DFT results

| Compound | Symmetry | System | Theory | Remark | Result |
|---|---|---|---|---|---|
| Al3 N4 Y1 | Cm, monoclinic | point defect Sn_Al, chemically ordered alloy, 2a site, 4 N neighbors, mean bond length 1.96 Å | DD-RSH-CAM | - | distance from the Sn atom to its nearest neighbour, N (charge +1) 2.07 Å; displacement of the Sn atom from the lattice site (charge +1) 0.05 Å; distance from the Sn atom to its nearest neighbour, N (charge -1) 2.18 Å; displacement of the Sn atom from the lattice site (charge -1) 0.16 Å; distance from the Sn atom to its nearest neighbour, N (charge -3) 2.28 Å; displacement of the Sn atom from the lattice site (charge -3) 0.45 Å |
| ordered In0.125Al0.875N | Cm, monoclinic | point defect Sn_In, chemically ordered alloy | r2SCAN meta-GGA | this charge state isn't settled | distance from the Sn atom to its nearest neighbour, N (charge 0) 2.09 Å; displacement of the Sn atom from the lattice site (charge 0) 0.12 Å |
| anosovite-type tantalum(V) nitride | - | point defect Sn_Ta, occupying 8f with 6 N neighbours at an average 2.09 Å | r2SCAN meta-GGA | - | distance from the Sn atom to its nearest neighbour, N (charge +3) 2.02 Å; displacement of the Sn atom from the lattice site (charge +3) 0.51 Å; distance from the Sn atom to its nearest neighbour, N (charge -1) 2.02 Å; displacement of the Sn atom from the lattice site (charge -1) 0.07 Å |
| beta-silicon nitride | P63/m, hexagonal | point defect Sn_Si | r2SCAN meta-GGA | - | distance from the Sn atom to its nearest neighbour, N (charge -2) 2.12 Å; displacement of the Sn atom from the lattice site (charge -2) 1.78 Å |
| h-boron nitride | - | point defect Sn_B | HSE06 hybrid DFT | - | distance from the Sn atom to its nearest neighbour, N (charge +1) 1.91 Å; displacement of the Sn atom from the lattice site (charge +1) 1.16 Å; distance from the Sn atom to its nearest neighbour, N (charge 0) 1.96 Å; displacement of the Sn atom from the lattice site (charge 0) 0.98 Å; distance from the Sn atom to its nearest neighbour, N (charge -1) 2.05 Å; displacement of the Sn atom from the lattice site (charge -1) 0.85 Å |
| ordered Sc0.125Al0.875N | Cm, monoclinic | point defect Sn_Al, chemically ordered alloy, 2a site, 4 N neighbors, mean bond length 1.91 Å | DD-RSH-CAM | - | distance from the Sn atom to its nearest neighbour, N (charge +1) 2.01 Å; displacement of the Sn atom from the lattice site (charge +1) 0.03 Å; distance from the Sn atom to its nearest neighbour, N (charge -1) 2.11 Å; displacement of the Sn atom from the lattice site (charge -1) 0.24 Å; distance from the Sn atom to its nearest neighbour, N (charge -2) 2.26 Å; displacement of the Sn atom from the lattice site (charge -2) 0.24 Å |